First-principles data

Calculations on K2Na3CuSb2 in R3m with PBE+D3(BJ) yield an energy of mixing from K5CuSb2 and Na5CuSb2 in the R-3m structure of -17.26 meV/atom.